DFT results

Ta6Zn2AlIn3 [I4mm] by HSE → formation enthalpy 0.03 eV per atom
CdHg5Se3Te3 [P3m1] by r²SCAN → formation enthalpy -0.27 eV per atom